Computed values

| Formula | Case | Functional | n (film, λ = 262 nm) | Film k at 262 nm |
|---|---|---|---|---|
| half-Heusler HfIrSb | gap: HSE06, wavelength: 262, period: 100, width: 30, height: 150 | r²SCAN+rVV10 with the gap of HSE06, with independent particles | 2.74 | 1.99 |